First-principles data

compound & space group & functional & remark & result \\
\hline
CoNi$_{2}$Ru & #139 & GGA-PBEsol & - & density of states within about 0.4 eV of the Fermi level 1.669 states/eV per atom; shear modulus (Hill average) 131.6 GPa; Young's modulus (Hill average) 340.4 GPa; highest zone-centre vibration of the computed cell 279.2 cm⁻¹; Poisson's ratio (Hill average) 0.293; longitudinal speed of sound in a polycrystal 6.560 km/s \\
PdIn2 & Fm-3m & GGA-PBEsol & doubtful & density of states within about 0.4 eV of the Fermi level 0.337 states/eV per atom \\